Calculated properties

- vapor-phase ligand metathesis of PtF6 with GeH4 giving PtHF5 and GeH3F: ωB97X-D3(BJ) length of the newly formed Ge–F bond in the second product 1.75 Å, Mayer bond order (MBO) of the newly formed Ge–F bond in the second product 0.92, Hirshfeld (stockholder) charge on the second product's Ge atom 0.41 e